First-principles data

Within r²SCAN, the Ge–F complex (Ge<sub>Si</sub>–F<sub>i</sub>) in 4H-CSi (4H polytype, charge -1, on the Si site with 4 C at 1.88 to 1.89 Å, atom: C with 3 Si at 1.83 to 1.93 Å, 1 Ge at 1.98 Å and 1 F at 2.27 Å, 2.0 Å from the defect) is found to have a ground-state Bader charge of C of -2.40 e and a change in C Bader charge relative to the perfect crystal of 0.37 e. Within r2SCAN on r2SCAN+rVV10 geometries, a C atom (in C2H5OSb; bonded to 3 H and C) of the adsorbed product of the step O-H* + O-Sb(OEt)2* → (O)2Sb(OEt)* + EtOH (earlier: Sb(OEt)3 binds at O-H and loses OEt as EtOH) on SiO<sub>2</sub> (amorphous, 4.1 surface OH per nm²) (coverage 0.69 per nm²) (remark: one small patch, and a learned potential made the glass; the surface is metastable, as it has a lower form; the product may have lower forms; less sure, as electrons probably drifted into a level that the hole pulls down) is found to have a net Bader charge of the core-ionized carbon atom, core-hole charge included of -1.10 e and a Bader electrons gained by the adsorbate upon core-hole creation (overestimates the charge transfer) of 0.07. Within r2SCAN on r2SCAN+rVV10 geometries, a C atom (in C10H29N5Ta; bonded to 3 H and N; C-N 1.46 Å; one of 7 alike) of reacted Ta(NMe2)5 (split into C8H23N4Ta (on N and Si), H (on N) and C2H6N (on Si)) on bare β-Si<sub>3</sub>N<sub>4</sub> (0001) surface (coverage 0.67 per nm²) (remark: the surface is metastable, as it has a lower form; other products may be lower) is found to have a ground-state Bader charge of C of 0.42 e, a net Bader charge of the core-ionized carbon atom, core-hole charge included of -0.77 e, a Bader electrons gained by the adsorbate upon core-hole creation (overestimates the charge transfer) of 0.19 and an initial-state ΔBE(C 1s) range across like atoms (max − min) of 0.68 eV. Within r2SCAN on r2SCAN+rVV10 geometries, a C atom (in C2H5O; bonded to 2 H, O and C) of reacted EtOH (split into C2H5O (on Hf) and H (on O)) on clean surface of HfO<sub>2</sub> in the amorphous phase (coverage 0.84 per nm²) (remark: one small patch, and a learned potential made the glass; other products may be lower) is found to have a ground-state Bader charge of C of 0.55 e, a net Bader charge of the core-ionized carbon atom, core-hole charge included of -0.54 e and a Bader electrons gained by the adsorbate upon core-hole creation (overestimates the charge transfer) of 0.16.